Simulation summary

1. monoclinic Na$_4$P$_2$S$_6$ (space group C2/m): r²SCAN centre of the most intense infrared absorption band 571 1/cm, intensity of the strongest IR band 962 km/mol, total IR intensity 3068 km/mol, highest polar longitudinal optical phonon frequency 611 1/cm
2. Ba2MgZrS5 (space group Cmc21): r²SCAN+rVV10 and r²SCAN centre of the most intense infrared absorption band 228 1/cm, intensity of the strongest IR band 1067 km/mol, total IR intensity 4769 km/mol, highest polar longitudinal optical phonon frequency 428 1/cm
3. rhombohedral ScBiF$_6$ (space group R-3): r²SCAN centre of the most intense infrared absorption band 382 1/cm, intensity of the strongest IR band 1927 km/mol, total IR intensity 4312 km/mol, highest polar longitudinal optical phonon frequency 591 1/cm
4. double perovskite TiMnLa$_2$O$_6$: r²SCAN+U and HSE06 centre of the most intense infrared absorption band 355 1/cm, intensity of the strongest IR band 1250 km/mol, total IR intensity 11953 km/mol, highest polar longitudinal optical phonon frequency 666 1/cm